Compound; Space group; Case; Method; Result
orthorhombic ZrMoO6; Pmm2; -3% isotropic strain within the (100) plane; PBEsol; "electronic DOS in a window of about ±0.2 eV centered on the Fermi energy 0.938 states/eV per atom; half-trace of the in-plane stress tensor (compression negative) -8.384 GPa"
AgAl; P4/mmm; -; revPBE; "electronic DOS in a window of about ±0.2 eV centered on the Fermi energy 0.368 states/eV per atom; Fermi-surface average of v_F 9.142 10⁵ m/s"
orthorhombic Nb2Mo3Co3; Amm2; -; r²SCAN; electronic DOS in a window of about ±0.2 eV centered on the Fermi energy 1.171 states/eV per atom
rhombohedral ordered W0.4Mo0.6; R-3m; pressurized to 10 GPa; rSCAN; electronic DOS in a window of about ±0.2 eV centered on the Fermi energy 0.713 states/eV per atom